zinc-blende AlP [F-43m], interstitial hydrogen atom, defects of charge +1 at 1 × 10²⁰ cm⁻³, no scattering by free electrons or holes; HSE06 (partly with r²SCAN force constants) + T-matrix and Boltzmann transport (remark: the same calculation in r2SCAN missed its lab check on dopants that give free carriers; the defect's scattering is probably a little low; rough, as an atom is too loosely held to be harmonic); lattice thermal conductivity at 200 K 57.5 W/(m K); lattice thermal conductivity at 400 K 34.9 W/(m K); lattice thermal conductivity at 600 K 25.2 W/(m K)
w-AlN, N vacancy, direction-averaged, q = +1, n_def = 1e20 cm⁻³, carrier-phonon scattering not included; PBEsol (partly with r²SCAN force constants) + T-matrix and Boltzmann transport (remark: the same calculation in r2SCAN missed its lab check on dopants that give free carriers; the defect's scattering is probably a little low; a lower structure may have been missed; this charge state may not be the stable one); lattice thermal conductivity at 200 K 260 W/(m K); lattice thermal conductivity at 400 K 126 W/(m K); lattice thermal conductivity at 600 K 86.0 W/(m K)
monoclinic Ga2O3, silicon incorporated on the gallium sublattice, tetrahedrally coordinated Ga site, charge state +1, free-carrier scattering neglected, defect concentration 1 × 10²⁰ cm⁻³, directionally averaged; PBEsol (partly with r²SCAN force constants) + T-matrix and Boltzmann transport (remark: the same calculation in r2SCAN missed its lab check on dopants that give free carriers; the defect's scattering is probably a little low); lattice thermal conductivity at 200 K 24.1 W/(m K); lattice thermal conductivity at 400 K 11.3 W/(m K); lattice thermal conductivity at 600 K 7.47 W/(m K)
zinc-blende BP [F-43m], Cr on B's site, charge +1, 2 unpaired electrons, no free-carrier scattering, 1e20 defects/cm³; r²SCAN + T-matrix and Boltzmann transport (remark: this method missed its lab check on dopants that give free carriers; leaves out scattering by the defect's spin or reorientation); lattice thermal conductivity at 200 K 236 W/(m K); lattice thermal conductivity at 400 K 115 W/(m K); lattice thermal conductivity at 600 K 82.7 W/(m K)